Calculated properties

Re3BC (space group P-3m1) / DFT-r2SCAN / magnetization M 0.0 μ_B/atom
trigonal EuSiF6 (space group #163) / DFT-r2SCAN / density ρ 4.46 g cm⁻³ / E_compound − E_competing phases 35 meV per atom / cohesive energy of the solid 5.23 eV/atom
BaHfB2O6 (space group R-3) / PET-MAD, Reuss's bound at 300 K, on a structure that the potential relaxed and DFT didn't / MLFF Reuss bound on the bulk modulus at T = 300 K 81.5 GPa
Li3SbS4 (space group I-43m) / DFT-HSE06 / magnetization M 0.0 μ_B/atom
monoclinic NaY2TeBr5 (space group #6) / rev-vdW-DF2 / E_form -1.7 eV/atom
tetragonal La2PdCuGe6 (space group #99) / DFT-r2SCAN / magnetization M 0.0 μ_B/atom
Li2BaZn2O4 (space group C2/m) / DFT-r2SCAN / cell volume per atom 12 Å³/atom
rhombohedral MgMn3Fe8O16 (space group #160) / r2SCAN+U / calculated E_gap 1.1 eV